polar Pca2₁ ZrO2 with cation-site fractions of 3.12% Ga and 3.12% V, zero external stress, random alloy modelled by one Zr30GaVO64 SQS by r²SCAN+rVV10 => average dynamical charge of Ga, Born (transverse) 3.66 e, average dynamical charge of Zr, Born (transverse) 5.39 e, average dynamical charge of V, Born (transverse) 5.69 e, average dynamical charge of O, Born (transverse) -2.67 e